Simulation summary

We ran DFT-PBE on Ba$_{2}$SbVO$_{6}$ in P4/mmm, no. 123 (moments aligned ferromagnetically) and found that its spin polarization near E$_{F}$ is 78.99 % and its maximum local spin moment is 1.329 Bohr magnetons. We ran rev-vdW-DF2 on the lead bismuth vanadium oxide Pb$_{2}$BiVO$_{6}$ in P4/mmm, no. 123 (under 12 GPa) (remark: not the ground state) and found that its spin polarization near E$_{F}$ is 86.21 % and its maximum local spin moment is 1.077 Bohr magnetons. When TiVO4 in Pnc2 (-3% uniaxial strain along [001]) is calculated with DFT-r2SCAN, the spin polarization near E$_{F}$ is 99.96 %. We ran DFT-PBEsol on the Mn-Pb compound MnPb in P2$_{1}$3, no. 198 and found that its spin polarization near E$_{F}$ is -45.02 % and its maximum local spin moment is 3.301 Bohr magnetons. We ran SCAN on the strontium ruthenium niobium oxide Sr$_{2}$RuNbO$_{6}$ in P4/mmm, no. 123 (remark: doubtful) and found that its spin polarization near E$_{F}$ is -83.94 %. We ran DFT-r2SCAN on B2 CoFe in Pm-3m (at 15 GPa) (remark: doubtful) and found that its spin polarization near E$_{F}$ is -35.44 %. When the ruthenium bismuth iron oxide RuBi$_{2}$FeO$_{6}$ in R3, no. 146 is calculated with DFT-PBEsol (remark: doubtful), the spin polarization near E$_{F}$ is 21.79 %. When brucite-type H$_{2}$CoO$_{2}$ ((0001)-plane biaxial strain: -1.5%) is calculated with rev-vdW-DF2, the spin polarization near E$_{F}$ is -99.88 %, the maximum local spin moment is 2.608 Bohr magnetons, the strain energy per atom is 1.530 meV per atom and the average in-plane stress (tensile positive) is -2.499 GPa. When Fe6CoNi5 in P4/mmm is calculated with WC, the spin polarization near E$_{F}$ is -34.44 % and the maximum local spin moment is 2.568 Bohr magnetons. We ran DFT-PBE on Na2VF6 in P-3m1 and found that its spin polarization near E$_{F}$ is 100 % and its maximum local spin moment is 1.077 Bohr magnetons. When SrCaRu2O6 in P4/mmm (at 12 GPa) is calculated with DFT-PBE, the spin polarization near E$_{F}$ is 5.70 %. We ran DFT (LDA) on the Pd-Ni compound Pd$_{2}$Ni$_{5}$ in R$\bar{3}$m, no. 166 (moments aligned ferromagnetically) and found that its spin polarization near E$_{F}$ is -63.55 % and its maximum local spin moment is 0.762 Bohr magnetons. We ran DFT-PBEsol on the barium calcium vanadium oxide BaCaVO$_{4}$ in I4mm, no. 107 (+3% (100) biaxial strain, out-of-plane dimension fixed) and found that its spin polarization near E$_{F}$ is 84.93 %, its maximum local spin moment is 0.693 Bohr magnetons and its average in-plane stress (tensile positive) is 5.758 GPa. We ran DFT-PBE on PrCuO2 in R-3m (+2% uniaxial strain along [1-100], other dimensions held) and found that its spin polarization near E$_{F}$ is 100 %, its maximum local spin moment is 1.906 Bohr magnetons and its longitudinal stress in uniaxial tension (+) or compression (−) is 2.651 GPa. When the hafnium vanadium titanium oxide HfVTi$_{2}$O$_{8}$ in Cmm2, no. 35 ((100)-plane biaxial strain: +1%) is calculated with DFT-PBEsol (remark: doubtful), the spin polarization near E$_{F}$ is 92.95 %. We ran DFT-PBEsol on the cobalt titanium fluoride CoTiF$_{6}$ in Fm$\bar{3}$m, no. 225 (remark: not the ground state) and found that its spin polarization near E$_{F}$ is -100 % and its maximum local spin moment is 2.580 Bohr magnetons.